Calculated properties

Compound; System; Theory; Remark; CQ(⁶⁹Ga) [MHz]; ∫(ρ↑ − ρ↓) dV over the atom's Voronoi cell [electrons]
hexagonal gallium nitride; interstitial oxygen, charge -1, spin 1/2, about Cs symmetry, nucleus: Ga with 4 N at 1.95 to 1.99 Å, 4.31 Å from the atom with the most spin, mean of 2 alike; PBEsol on HSE06 geometries; this charge is never the stable one; 12.1; 0.003